Computed values

With optB86b-vdW, we obtain for the (10-10) surface of Mg2SnS3 (space group P-3m1) (13.1 Å film) a VBM depth below vacuum of 4.44 eV.
With HSE06, we obtain for an ultrathin sheet of BiSb3Te6 (space group Cm, #8) (1 layer) a VBM depth below vacuum of 5.25 eV.